Calculated properties

Within HSE06, a substitutional Au impurity at the Si site in zinc-blende silicon carbide (3C polytype, charge +1, spin 1, about C1 symmetry, nucleus: Si with 4 C at 1.87 to 1.88 Å, 1.87 Å from the atom with the most spin) (remark: the ground state is unsure; the isotropic part lacks core polarization) is found to have a principal ²⁹Si hyperfine value (smallest in size) of 10.2 MHz, a principal ²⁹Si hyperfine value (middle in size) of 10.3 MHz and a principal ²⁹Si hyperfine value (largest in size) of 10.7 MHz.